First-principles data

Calculations on Sr2AuP (R-3m) with DFT (PBEsol) yield a shear modulus (Hill average) of 18.86 GPa, a Young's modulus (Hill average) of 47.98 GPa, an elastic constant C11 of 69.13 GPa, an elastic constant C12 of 21.75 GPa and an elastic constant C13 of 28.25 GPa.

Calculations on B₂PSb (C2/m, monoclinic) with HSE12s (remark: without LO-TO splitting) yield a highest zone-center phonon frequency of 471 cm-1.

With TPSSh, we obtain for KNaCa2Cl2Br4 (Amm2) a calculated band gap of 5.5 eV.

Calculations on Zr₃InB (Pm-3m, cubic) with hybrid DFT (HSE06) yield a lowest optical phonon at the zone centre (negative if imaginary) of 123.5 cm⁻¹.

Calculations on Ta₂Mo₂CN (Pm, monoclinic) with PET-OMAD-S (machine-learned potential) yield a volume of 13 Å³/atom.

With r²SCAN+SOC, we obtain for LaTiCu₂Ga (I-4m2, tetragonal) a volume of 19 Å³/atom.

Calculations on GeSi3 (R-3) with Tersoff (force field) yield a volume of 19 Å³/atom.

Calculations on ordered Cs₀.₇₅Rb₀.₂₅I (Cmmm, orthorhombic) with hybrid DFT (HSE06) yield a calculated smallest direct gap of 4.848 eV.

With hybrid DFT (HSE06), we obtain for Na₂SrSiO₄ (I-42m, tetragonal) a volume of 13 Å³/atom.

Calculations on Ag2PbSnS2Se2 (C2) with hybrid DFT (HSE06) yield a calculated band gap of 1.9 eV.

Calculations on FeCu₂Ga₄ (I4/mmm, tetragonal) (-3% biaxial strain in the (100) plane) with DFT (r2SCAN) yield a lowest optical phonon at the zone centre (negative if imaginary) of 54.55 cm⁻¹.

With DFT (r2SCAN), we obtain for Zr2N (I41/amd) a volume of 16 Å³/atom.

Calculations on ordered In₀.₂₅Ga₀.₅Al₀.₂₅P (P-4m2, tetragonal) (-0.5% biaxial strain in the (001) plane) with GFN1-xTB (tight binding) yield an energy relative to the unstrained cell of 0.356 meV/atom and a mean in-plane stress, positive in tension of -0.495 GPa.

Calculations on KCdP (P-6m2) with PET-OMat-S (machine-learned potential) yield a lowest optical phonon at the zone centre (negative if imaginary) of 82.33 cm⁻¹.

Calculations on SbAsP6 (R3) with DFT (r2SCAN) yield a mean electron effective mass of 0.76 m_e.

Calculations on Co₃AsTe₄ (I-42m, tetragonal) with HSE12s yield a calculated band gap of 0.0 eV.